First-principles data

* Y3Mg2Ir2PtZn in Amm2: r2SCAN meta-GGA number of electrons in occupied 3d states per Zn atom 10, occupied Zn 3d band center relative to the Fermi level -7.30 eV
* Sr3TeSe2 in P-3m1: r²SCAN+rVV10 modulus of rigidity 28.0 GPa, Young modulus 69.0 GPa, Poisson coefficient 0.23, crystallographic density D_x 4.67 g/cc, incompressibility K 42.9 GPa, elastic anisotropy (universal index) 0.74
* Ca5Pt2Ga in I4/mcm: r2SCAN meta-GGA ε_2^inter(3 eV) 5.9, ε_2^inter(5 eV) 4.2
* Cs2SnICl3 in I4mm, tin-119 Mössbauer spectra: r²SCAN+rVV10 δ(Sn) relative to CaSnO3 or SnO2 4.18 mm/s, QS(Sn) 0.31 mm/s, main component V_zz of the EFG tensor at Sn -3.78 ×10²¹ V/m², tin electric field gradient (EFG) asymmetry parameter 0.00